First-principles data

Compound; Space group; Functional; Remark; Result
Bi2ScTiO6; I4/m, #87; DFT (PBE); -; density of states at the Fermi level 0.339 states/eV per atom
KFeTe2; C2/c, #15; DFT (PBE); -; calculated smallest direct gap 0.323 eV
BaSrHf2O6; P4/mmm, #123; DFT (PBE); -; mean electron mass 0.49 m_e
Se; C2/m, #12; PBE+D3; doubtful; density of states within about 0.2 eV of the Fermi level 0.254 states/eV per atom